Within r2SCAN, SrRu2Sn2 (No. 139) is found to have an average DOS within approximately ±0.2 eV of the Fermi level of 0.399 states/eV per atom.
Within PBEsol, Sr2Pt3AuGa4 (No. 115) (+2% biaxial (001) strain at constant perpendicular cell length) is found to have an average DOS within approximately ±0.2 eV of the Fermi level of 0.494 states/eV per atom, a total energy per atom referenced to zero strain of 9.238 meV atom⁻¹ and an average of the two in-plane principal stresses (tension taken as positive) of 3.625 GPa.
Within SOGGA, Nb2Se (No. 129) (biaxial ε∥ = -1%, (001) plane) is found to have an average DOS within approximately ±0.2 eV of the Fermi level of 0.710 states/eV per atom.
hexagonal ZrO (P-62m) (at 5 GPa) was studied in r2SCAN, where its average DOS within approximately ±0.2 eV of the Fermi level equals 0.027 states/eV per atom.